First-principles data

dissociation of SiS⁺ into Si and S⁺ in the gas phase by ωB97M-V//ωB97X-D3(BJ) (remark: not checked against measurements) => fragmentation energy at 0 K 6.57 eV
reaction FeOCl⁺(g) → FeO⁺(g) + Cl(g) by ωB97M-V//ωB97X-D3(BJ) (remark: not checked against measurements; the double hybrid and the other functionals disagree) => fragmentation energy at 0 K 2.11 eV
the gas-phase dissociation ZrBr2⁻ → ZrBr⁻ + Br by ωB97M-V//ωB97X-D3(BJ) (remark: not checked against measurements; a ground state's spin is unsure) => fragmentation energy at 0 K 5.07 eV
gas-phase dissociation Ga(allyl)Me2⁻ → GaMe2 + allyl⁻ by ωB97M-V//ωB97X-D3(BJ) (remark: not checked against measurements) => fragmentation energy at 0 K 2.13 eV
gas-phase dissociation tBuBr⁺ (in loosely held pieces) → CH3CBr(CH2)CH3 + H⁺, parent molecule: tert-butyl bromide by ωB97M-V//ωB97X-D3(BJ) (remark: not checked against measurements) => fragmentation energy at 0 K 8.32 eV
gas-phase dissociation Si(O)MeCl⁻ → Si(O)Me + Cl⁻ by ωB97M-V//ωB97X-D3(BJ) (remark: not checked against measurements) => fragmentation energy at 0 K 1.99 eV
gas-phase dissociation HfMeF3⁻ → HfMeF2⁻ + F by ωB97M-V//ωB97X-D3(BJ) (remark: not checked against measurements) => fragmentation energy at 0 K 6.30 eV
dissociation of gas-phase Si(OH)⁻ into Si and OH⁻ by ωB97M-V//ωB97X-D3(BJ) (remark: not checked against measurements) => fragmentation energy at 0 K 3.71 eV
reaction VI2⁺(g) → VI⁺(g) + I(g) by ωB97M-V//ωB97X-D3(BJ) (remark: not checked against measurements; includes a large, rough spin-orbit shift) => fragmentation energy at 0 K 1.69 eV
gas-phase dissociation NSi2H6⁺ (rearranged) → SiH3N⁺ (rearranged) + SiH3, parent molecule: disilylaminyl radical by ωB97M-V//ωB97X-D3(BJ) (remark: not checked against measurements) => fragmentation energy at 0 K 5.30 eV
the gas-phase dissociation Nb(NtBu)Cl⁻ → Nb(NtBu)⁻ + Cl by ωB97M-V//ωB97X-D3(BJ) (remark: not checked against measurements; a ground state's spin is unsure) => fragmentation energy at 0 K 5.28 eV
reaction Cl2O⁺(g) → ClO(g) + Cl⁺(g) by ωB97M-V//ωB97X-D3(BJ) (remark: not checked against measurements) => fragmentation energy at 0 K 3.69 eV